Within r2SCAN meta-GGA, Sr-doped polar orthorhombic HfO$_{2}$ (Pca2₁) with Sr on 3.12% of cation sites and charge-compensating vacancies on 1.56% of O sites (lattice-matched to the polar phase's (111) plane under -3% biaxial strain, own minimum-energy orientation, cation disorder from a single Hf$_{31}$SrO$_{63}$ SQS) (remark: not checked against measurements) is found to have a calculated band gap (counting any defect levels) of 4.20 eV.
Sn-doped SrTiO$_{3}$ perovskite (6 Sn replacing Ti per 8 f.u.) (one special quasirandom structure, stress-free, space group P21) was studied in DD-PBE0 on r²SCAN+rVV10 geometries (remark: not checked against measurements), where its calculated band gap equals 4.73 eV.